DFT results

According to DFT-PBEsol, the (10-10) face of hexagonal WC in P6₃/mmc (5.1 Å film) has a mean density of states in a window of roughly ±0.2 eV centred on EF of 0.748 states/eV per atom.
According to rev-vdW-DF2, the (001) face of 3C-Ag (14.2 Å film) has a mean density of states in a window of roughly ±0.2 eV centred on EF of 0.239 states/eV per atom.
At the DFT (r2SCAN) level, tetragonal WGe₂ in I4/mmm shows a mean density of states in a window of roughly ±0.2 eV centred on EF of 0.215 states/eV per atom and an average electron speed at the Fermi level of 4.738 10⁵ m/s.
According to DFT-PBEsol, the (100) surface of RhNiAs in P4/nmm (7.1 Å film) has a mean density of states in a window of roughly ±0.2 eV centred on EF of 0.599 states/eV per atom.
According to DFT-PBEsol, the (010) face of cementite-type Pd₃P (3.7 Å film) has a mean density of states in a window of roughly ±0.2 eV centred on EF of 0.795 states/eV per atom.
At the DFT (r2SCAN) level, the (001) surface of Ta2NbGe6 in C222 (6.8 Å film) shows a mean density of states in a window of roughly ±0.2 eV centred on EF of 0.905 states/eV per atom.
At the WC level, a (100)-oriented film of InBi (about 12 Å thick, with Sb for the outermost Bi) (remark: doubtful) shows a mean density of states in a window of roughly ±0.2 eV centred on EF of 0.474 states/eV per atom.
At the DFT (LDA) level, Ti2VCN2 in Immm shows a mean density of states in a window of roughly ±0.2 eV centred on EF of 0.455 states/eV per atom.
At the vdW-DF-cx level, rhombohedral CuInO₂ in R3m shows a mean density of states in a window of roughly ±0.2 eV centred on EF of 0.370 states/eV per atom and an average electron speed at the Fermi level of 1.824 10⁵ m/s.
At the DFT-PBE level, a (110)-oriented film of NbC (about 13 Å thick, with Ti for the outermost Nb) shows a mean density of states in a window of roughly ±0.2 eV centred on EF of 0.394 states/eV per atom.
At the PBE+D3(BJ) level, a two-dimensional crystal of hexagonal TaSe₂ in P6₃/mmc (5 layers) shows a mean density of states in a window of roughly ±0.2 eV centred on EF of 0.805 states/eV per atom.
According to DFT-PBE, a (010) film of PtGe (about 7 Å thick, with Zr for the outermost Pt) has a mean density of states in a window of roughly ±0.2 eV centred on EF of 0.773 states/eV per atom.
At the RPBE level, the (11-20) surface of RhCo in P-6m2 (8.0 Å film) shows a mean density of states in a window of roughly ±0.2 eV centred on EF of 1.327 states/eV per atom, a spin polarisation near the Fermi level of -33.99 % and a highest spin moment of any atom of 2.091 μB.
At the AM05 level, the (010) surface of CoFe in P21/m (11.8 Å film) shows a mean density of states in a window of roughly ±0.2 eV centred on EF of 0.998 states/eV per atom, a spin polarisation near the Fermi level of -67.45 % and a highest spin moment of any atom of 2.773 μB.
According to DFT (LDA), the (110) face of C11b Cr₂Al in I4/mmm (4.1 Å film) (remark: doubtful) has a mean density of states in a window of roughly ±0.2 eV centred on EF of 0.997 states/eV per atom.
At the DFT-PBE level, the (100) face of monoclinic CoCu in C2/m (16.4 Å film) shows a mean density of states in a window of roughly ±0.2 eV centred on EF of 0.882 states/eV per atom, a spin polarisation near the Fermi level of -60.85 % and a highest spin moment of any atom of 1.713 μB.